formula & space group & system & functional & result \\
\hline
Ni$_2$Si & - & (100) surface slab, t ≈ 8 Å, outermost Ni atoms replaced with Pt & PBEsol+DMFT & maximum dynamically screened moment of a d shell in the paramagnetic state 0.043 Bohr magnetons; maximum equal-time d-shell moment 0.974 Bohr magnetons; quasiparticle mass renormalization 1.153 \\
Pd$_2$AgCuIn & R3m, #160 & neutral Ag vacancy defect (Vac$_{\mathrm{Ag}}$), 35-site supercell & hybrid DFT (HSE06) & D(E) averaged from about 0.4 eV below to about 0.4 eV above E$_F$ 0.338 states/eV per atom \\
ZnSiAsP & I212121 & - & mBEEF & energy of mixing ΔE$_{mix}$ (reference states: ZnSiP$_2$ and ZnSiAs$_2$, both in space group I-42d) 8.397 meV/atom \\
K2PbMoWO8 & R3m & - & vdW-DF & reciprocal of the direction-averaged inverse hole effective mass 1.299 m0 \\